* amorphous In-Zn oxide (In:Zn = 2:1), O atom (bonded to 4 In at 2.13 to 2.28 Å), defect-free, quenched sample 5: r2SCAN meta-GGA (remark: such values missed their lab check; a learned potential made the glass) ¹⁷O quadrupolar coupling constant C_Q 2.39 MHz, asymmetry parameter of the nuclear quadrupole interaction 0.61
* polar orthorhombic Pca21 phase of ZrO2 with sulfur on 1.56% of the anion sites, stress-free, Zr32O63S cell, uniform polarization reversal with the polar and spacer layers swapping roles: r²SCAN+rVV10 (remark: not checked against measurements; the saddle didn't fully converge; the band's highest image may be no saddle) energy barrier for polarization reversal 54.8 meV per formula unit
* zircon-type ZrSiO4, point defect P_Si, charge 0, spin 1/2, about Cs symmetry, nucleus: O with 1 Si at 1.61 Å and 2 Zr at 2.19 Å, 2.19 Å from the atom with the most spin: r²SCAN on HSE06 geometries (remark: this charge is never the stable one; the sign means little, as η is near 1) eQV_zz/h at the ¹⁷O nucleus -2.52 MHz
* amorphous oxide of Ga and Zn in the atomic ratio 5:1, O atom (neighbours Ga at 1.85 Å (which has 5 O), Ga at 1.90 Å (3 O), Zn at 1.97 Å (5 O); 3.24 Å from the defect) at an O vacancy (charge 0; the missing O was bonded to 3 Ga; nearest metals Ga at 1.5 Å, Ga at 1.7 Å, Ga at 2.9 Å, Ga at 3.0 Å and Zn at 3.5 Å), 1 eV broadening, energy scale calibrated to ZnO's measured peak: r²SCAN with a full core hole (remark: such values missed their lab check; a learned potential made the glass) O K-edge absorption onset at a cross section of 0.25 Mb 532.31 eV, absorption-weighted mean photon energy ⟨E⟩ at the O K edge from 528 to 548 eV 538.84 eV, O K-edge NEXAFS peak position (1st of 3) 534.7 eV, energy of the 2nd of 3 maxima in the oxygen K-edge X-ray absorption spectrum 538.8 eV, O K-edge XANES peak position (peak 3 of 3) 546.8 eV